First-principles data

[r²SCAN+rVV10] phosphorus(III) iodide (PI3) (No. 162): NN P–I separation = 2.78 Å
[DFT (r2SCAN)] Ce3Hf2ZrP6 (No. 12): NN Hf–P separation = 2.66 Å, NN Zr–P separation = 2.69 Å, NN Ce–P separation = 2.87 Å
[DFT (r2SCAN)] PdPtCuSb (No. 216): NN Pd–Cu separation = 2.74 Å, NN Pd–Sb separation = 2.74 Å, NN Pt–Cu separation = 2.74 Å
[r²SCAN+rVV10] indium(II) sulfide (InS) (No. 12): NN In–S separation = 2.55 Å
[DFT (r2SCAN)] Ba2Al3 (No. 71): shortest Al–Al distance = 2.74 Å, NN Ba–Al separation = 3.54 Å
[DFT (r2SCAN)] AcScAu2Ge2 (No. 164): NN Au–Ge separation = 2.58 Å, NN Sc–Au separation = 2.94 Å, NN Ac–Ge separation = 3.31 Å
[DFT (r2SCAN)] Tl2SrPu3O12 (No. 12): NN Pu–O separation = 1.80 Å, NN Tl–O separation = 2.68 Å, NN Sr–O separation = 2.80 Å
[DFT (r2SCAN)] CaNi2Si (P63/mmc): NN Ni–Si separation = 2.32 Å, NN Ca–Ni separation = 2.84 Å
[r²SCAN+rVV10] Rb3Ce2YSe6 (No. 12): NN Y–Se separation = 2.90 Å, NN Ce–Se separation = 2.99 Å, NN Rb–Se separation = 3.41 Å
[DFT (r2SCAN)] Sc6CuC4 (No. 63): NN Sc–C separation = 2.18 Å, NN Sc–Cu separation = 2.73 Å
[DFT (r2SCAN)] MnNi15Al4 (No. 123): NN Ni–Al separation = 2.49 Å, shortest Ni–Ni distance = 2.49 Å, NN Mn–Ni separation = 2.50 Å
[DFT (r2SCAN)] RuRhGaSi (No. 216): NN Rh–Ga separation = 2.56 Å, NN Ru–Ga separation = 2.56 Å, NN Ru–Si separation = 2.56 Å